First-principles data

amorphous HfO2 surface bearing 6.7 OH groups per nm², reaction O-H* + HfCl4 → O-HfCl3* + HCl at a full inhibitor layer of octylphosphonic acid (bound by OctPO3H2 + OH* → PC8H17O3* + H* + H2O; 5.0 per nm²), 1.19 nm² cell, gas at 10 Pa
functional: transition-state theory on HSE06-D3(BJ)//r2SCAN+rVV10
remark: not checked against measurements; a surface atom is drawn up, over an unknown barrier; from a constrained structure, not a true saddle; one patch of a glass that a learned potential made; the reference layer relaxed to a lower form; with estimated vibrations
log10 of the rate constant from the adsorbed state in s⁻¹ at 250 °C: -40.3